Computed values

Formula; System; Method; Remark; Result
dangling bond of Si3≡Si• type near the Si(001)/HfSiO4 interface; 0.5 Å into the Si from interface 2, the lower (001) face of Si against HfSiO4, total charge 0, reaction: Si-H → bare Si + H in a nearby bond; DFT-HSE06; "one path at one site in one model; this method missed its lab check"; "forward energy barrier 2.51 eV; Ea,rev 0.60 eV; reaction energy ΔEr (EFS − EIS) 1.91 eV"
regular O atom near the interface of amorphous Al2O3 on cubic bixbyite (Ia3̄) In2O3(001); 0.1 Å into the amorphous Al2O3 from interface 1, total charge +1, reaction: O-H → H on another O, sought towards the channel's middle; HISS; "one path at one site in one model; not checked against measurements"; "forward energy barrier 0.05 eV; Ea,rev 0.74 eV; reaction energy ΔEr (EFS − EIS) -0.68 eV"
O-vacancy defect near the interface of an amorphous HfO2 film on amorphous InGa3Zn2O8; 0.1 Å into the amorphous HfO2 from interface 2, total charge +2, reaction: H in the O vacancy + H on a nearby anion → the vacancy + H2; DFT-r2SCAN; "one path at one site in one model; the reactants have a lower arrangement; not checked against measurements"; "forward energy barrier 0.67 eV; reaction energy ΔEr (EFS − EIS) 0.45 eV"
•N=Si2 center near the interface of Si3N4 on Si(001); 4.1 Å into the amorphous Si3N4 from interface 2, total charge 0, reaction: N• + H2 → N-H + H; RPBE; "one path at one site in one model; the start was held apart, and is no minimum; the H2 is bound to the site; the released atom ends up bonded, not free; a doubtful saddle; no saddle lies above both ends; a carrier stays in the bands, so the reacting atoms have another charge; not checked against measurements"; forward energy barrier 0.00 eV
O-vacancy defect near the interface of an amorphous Al2O3 film on amorphous InGa3Zn2O8; 1.7 Å into the amorphous InGa3Zn2O8 from interface 2, total charge 0, reaction: the O vacancy + H2 → 2 H on its cations; DFT-r2SCAN; "one path at one site in one model; more than one step, with one saddle converged; not checked against measurements"; "forward energy barrier 1.07 eV; Ea,rev 1.19 eV"
regular network O atom close to the interface of amorphous Al2O3 on amorphous In3GaZn2O8; 1.4 Å into the amorphous In3GaZn2O8 from interface 2, total charge +1, reaction: O-H → H on another O, sought towards the channel's middle; DFT-HSE06; "one path at one site in one model; an end point may not be fully relaxed; may include a change elsewhere in the stack; not checked against measurements"; "forward energy barrier 0.11 eV; Ea,rev 0.76 eV; reaction energy ΔEr (EFS − EIS) -0.65 eV"
N vacancy near the Si3N4/GaN interface, polar faces of GaN; 1.8 Å into the amorphous Si3N4 from interface 2, the N face, (000-1), of GaN against Si3N4, total charge +2, reaction: H in the N vacancy → the vacancy + H on a nearby anion; DFT-HSE06; "one path at one site in one model; not checked against measurements"; "forward energy barrier 3.11 eV; Ea,rev 1.34 eV; reaction energy ΔEr (EFS − EIS) 1.77 eV"
regular Al-O bond near the interface of Al2O3 on cation-terminated In0.5Ga0.5As(001); 1.3 Å into the amorphous Al2O3 from interface 1, the upper cation-terminated (001) face of In0.5Ga0.5As against Al2O3, total charge 0, reaction: among the atoms of Al-O + H2, a step that breaks Ga-O, O-Al, O-Al and H-H and forms Ga-H, In-O and O-H; RPBE; "one path at one site in one model; a more direct path may be much lower; the start differs between HSE06 and r2SCAN; not checked against measurements"; forward energy barrier 1.59 eV
near-interface Si dangling-bond defect (two Ge neighbors, one O neighbor) in HfO2/SiO2/strained Si0.75Ge0.25(001) (lattice-matched in plane to Si); 0.4 Å into the Si0.75Ge0.25 from interface 4, the lower (001) face of Si0.75Ge0.25 against SiO2, total charge 0, reaction: among the atoms of Si-Cl + H2O, a step that breaks Si-Cl and forms Si-O, Hf-Cl and Cl-H; HISS; "one path at one site in one model; a more direct path may be much lower; the reactants have a lower arrangement; not checked against measurements"; forward energy barrier 0.47 eV
dangling bond of Si3≡Si• type near the Si(001)/Al2O3 interface; 0.9 Å into the Si from interface 1, the upper (001) face of Si against Al2O3, total charge 0, reaction: Si• + NH3 → Si-NH2 + H; HISS; "one path at one site in one model; the bonds that change differ from those named; the released atom ends up bonded, not free; not checked against measurements"; forward energy barrier 2.02 eV
regular Al-O bond near the interface of Al2O3 on Al0.25Ga0.75N(0001); 1.6 Å into the amorphous Al2O3 from interface 1, the Ga face, (0001), of Al0.25Ga0.75N against Al2O3, total charge 0, reaction: Al-O + H2 → Al-H + H-O; RPBE; "one path at one site in one model; not checked against measurements"; forward energy barrier 0.49 eV
near-interface O vacancy in a-SiO2/β-Ga2O3(010); 0.8 Å into the β-Ga2O3 from interface 1, total charge +1, reaction: H in the O vacancy → the vacancy + H on a nearby anion; DFT-HSE06; "one path at one site in one model; may include a change elsewhere in the stack; not checked against measurements"; forward energy barrier 1.74 eV
an O vacancy near the interface of amorphous HfO2 on amorphous In3GaZn2O8; 0.5 Å into the amorphous In3GaZn2O8 from interface 1, total charge +1, reaction: H in the O vacancy → the vacancy + H on a nearby anion; DFT-HSE06; "one path at one site in one model; not checked against measurements"; forward energy barrier 1.41 eV
dangling bond of Ge3≡Ge• type near the Ge(001)/GeO2 interface; 1.5 Å into the Ge from interface 2, total charge 0, reaction: Ge• + HF → Ge-F + H; HISS; "one path at one site in one model; the released atom ends up bonded, not free; more than one step, with one saddle converged; the reactants have a lower arrangement; not checked against measurements"; forward energy barrier 1.21 eV
Si dangling bond with three C back bonds near the interface of SiO2 on 4H-SiC{0001} polar faces; 0.8 Å into the 4H-SiC from interface 1, the Si face, (0001), of 4H-SiC against SiO2, total charge 0, reaction: Si• + H2 → Si-H + H; DFT-HSE06; "one path at one site in one model; the released atom ends up bonded, not free; this method missed its lab check"; "forward energy barrier 0.92 eV; Ea,rev 2.06 eV; reaction energy ΔEr (EFS − EIS) -1.15 eV"
Ga DB backed by three N atoms near the interface of Si3N4 with the polar faces of Al0.25Ga0.75N; 0.6 Å into the Al0.25Ga0.75N from interface 1, the metal face, (0001), of Al0.25Ga0.75N against Si3N4, total charge 0, reaction: Ga• + H2 → Ga-H + H; LC-ωPBE; "one path at one site in one model; the released atom ends up bonded, not free; an end point may not be fully relaxed; more than one step, with one saddle converged; the path dips below its start; not checked against measurements"; forward energy barrier 0.35 eV
near-interface N-Ga3 dangling bond for Al2O3 on GaN(0001); 1.0 Å into the GaN from interface 2, the N face, (000-1), of GaN against Al2O3, total charge 0, reaction: N• + H2 → N-H + H; r2SCAN+rVV10; "one path at one site in one model; the start is hardly a minimum; not checked against measurements"; "forward energy barrier 0.00 eV; reaction energy ΔEr (EFS − EIS) -0.50 eV"
threefold-coordinated Si atom bonded to two N and one O, close to the Si2N2O/Si(001) interface; 3.4 Å into the amorphous Si2N2O from interface 2, total charge 0, reaction: Si-H + NH3 → Si-NH2 + H2; DFT-r2SCAN; "one path at one site in one model; the bonds that change differ from those named; not checked against measurements"; "forward energy barrier 2.37 eV; Ea,rev 0.96 eV; reaction energy ΔEr (EFS − EIS) 1.41 eV"
V_O defect in the interface region of a-SiO2 on a-InGaZnO4, interface model 2; 2.3 Å into the amorphous InGaZnO4 from interface 1, total charge 0, reaction: the O vacancy + H2 → 2 H on its cations; DFT-r2SCAN; "one path at one site in one model; not checked against measurements"; "forward energy barrier 0.86 eV; Ea,rev 1.63 eV; reaction energy ΔEr (EFS − EIS) -0.77 eV"
SiO2 on Si(001) (model 3); Si dangling bond (backed by three Si, a centre of the Pb family) near the interface, 0.9 Å into the Si from interface 1, total charge 0, reaction: Si• + H2 → Si-H + H; DFT-r2SCAN; "one path at one site in one model; the released atom ends up bonded, not free; the same calculation in HSE06 missed its lab check"; "forward energy barrier 1.14 eV; Ea,rev 0.67 eV; reaction energy ΔEr (EFS − EIS) 0.48 eV"
dangling bond on an As atom bonded to two Ga and one Al, close to the interface of As-terminated GaAs(001) with Al2O3; 1.0 Å into the GaAs from interface 2, the lower As-terminated (001) face of GaAs against Al2O3, total charge 0, reaction: among the atoms of As• + HF, a step that breaks As-H and Al-F and forms As-H and Al-F; RPBE; "one path at one site in one model; a more direct path may be much lower; an end point may not be fully relaxed; more than one step, with one saddle converged; not checked against measurements"; "forward energy barrier 1.89 eV; Ea,rev 0.87 eV"
an O vacancy near the interface of amorphous Al2O3 on amorphous InGaZnO4; 1.2 Å into the amorphous Al2O3 from interface 1, total charge +2, reaction: H in the O vacancy + H on a nearby anion → the vacancy + H2; DFT-HSE06; "one path at one site in one model; may include a change elsewhere in the stack; not checked against measurements"; "forward energy barrier 1.15 eV; Ea,rev 0.08 eV; reaction energy ΔEr (EFS − EIS) 1.07 eV"
an O vacancy near the interface of amorphous HfO2 on monolayer WSe2; 2.0 Å into the amorphous HfO2 from interface 1, total charge +2, reaction: H in the O vacancy + H on a nearby anion → the vacancy + H2; HISS; "one path at one site in one model; an end point may not be fully relaxed; the reactants have a lower arrangement; not checked against measurements"; "forward energy barrier 1.15 eV; reaction energy ΔEr (EFS − EIS) 0.83 eV"
N dangling bond (backed by two Ga and one Al) near the interface of SiO2 on the polar faces of Al0.25Ga0.75N; 0.8 Å into the Al0.25Ga0.75N from interface 2, the N face, (000-1), of Al0.25Ga0.75N against SiO2, total charge 0, reaction: N• + H2 → N-H + H; r2SCAN+rVV10; "one path at one site in one model; the start is hardly a minimum; the reactants have a lower arrangement; not checked against measurements"; "forward energy barrier 0.01 eV; reaction energy ΔEr (EFS − EIS) -0.69 eV"